DFT results

Within PBEsol, Li₂MgSiS₄ (I-4, No. 82) (+1% biaxial strain parallel to (001)) (remark: doubtful) is found to have a hole eff. mass (directional harmonic avg.) of 1.255 m_e.
Within WC, Sr5Ba (P4/mmm) is found to have a calculated VBM–CBM gap of 0.0 eV.
Ba2CN2H2 (P-3m1) was studied in B1WC, where its B_0 equals 42 GPa.
Within SevenNet-0 (machine-learned potential), TiNiCu4Al2 (Pmmm) (-1% biaxial strain in the (010) plane) (remark: doubtful: it relaxed to a cell whose proportions differ from the given one's by over 8%) is found to have a volume of 13 A^3/atom.
SnPbGe₃Si (Cc, No. 9) was studied in WC, where its average DOS within approximately ±0.4 eV of the Fermi level equals 0.083 states/eV per atom.
Within r2SCAN+rVV10, C12H28NiP2Se4 (P21/c) (at 6 GPa) (remark: doubtful) is found to have a hole eff. mass (directional harmonic avg.) of 7.428 m_e.
Within HSE06, MnCdGe2As4 (I-4) is found to have a calculated VBM–CBM gap of 0.5 eV.
Within r2SCAN, BaPtGe (P213) (-1% biaxial strain in the (001) plane) is found to have a density ρ of 8.661 g/cm³, a mean nearest-neighbour distance of 2.688 Å, a d_min(Ge–first shell) of 2.436 Å, a longest center-to-vertex distance in the Ge coordination polyhedron of 2.438 Å and a (001) out-of-plane strain of 1.232 %.
Within SG4, Nb₃Ru (Pm-3n, No. 223) (+0.5% axial strain in the [111] direction) is found to have an average DOS within approximately ±0.2 eV of the Fermi level of 0.717 states/eV per atom.
Within rVV10, C₁₆H₈Br₈GaS₄Se₈ (C2/c, No. 15) is found to have an average DOS within approximately ±0.4 eV of the Fermi level of 0.073 states/eV per atom.
Cd₃SbBr₃ (Pm, No. 6) was studied in PBEsol, where its m_e* equals 0.14 m_e.
TaNb₃B₄ (Pm-3m, No. 221) (+1.6% [110] uniaxial strain, lateral dimensions fixed) was studied in r2SCAN, where its calculated VBM–CBM gap equals 0.0 eV.
SiPd2 (I4/mmm) was studied in SCAN+rVV10 (remark: doubtful), where its average Fermi velocity equals 8.393 10⁵ m/s.
Within AM05, CaSn₄Se₅ (R-3m, No. 166) ([0001], [11-20] shear strain component = +3.6%) (remark: doubtful: the gap is so narrow that the bands may be crossed or inverted) is found to have a calculated VBM–CBM gap of 0.0 eV.
KMnVF₆ (P312, No. 149) was studied in HSE06, where its magnetic moment per atom equals 0.8 μB/atom.
Within PBEsol, IrNi₅ (P-62m, No. 189) (-0.75% biaxial strain parallel to (0001)) is found to have an average DOS within approximately ±0.2 eV of the Fermi level of 1.609 states/eV per atom, a DOS spin polarization near E_F of -49.37 %, a maximum spin magnetic moment on a single atom of 0.682 μB, a MAE (positive for easy axis) of 0.516 meV atom⁻¹, a K_u of 7.509 MJ/m³ and a M_orb for the most magnetic atomic species of -0.021 μB.